compound; symmetry; theory; ρ(300 K) [μΩ·cm]
TaW3Mo4; Pmmm, No. 47; GGA-PBEsol; 4.6
TiWPtCu; Pmmm, No. 47; r²SCAN; 15.8
TaV2N; C2/m, No. 12; GGA-PBEsol; 22.9
ZnScS2; R-3m, No. 166; r²SCAN; 69.4
Sc3S2; R-3m, No. 166; GGA-PBEsol; 89.8
TaNbRu3Co3; P4mm, No. 99; r²SCAN; 25.8
W3TiSi8; P4/mmm, No. 123; r²SCAN; 20.6
Ir3Zn; Pmmm, No. 47; GGA-PBEsol; 13.7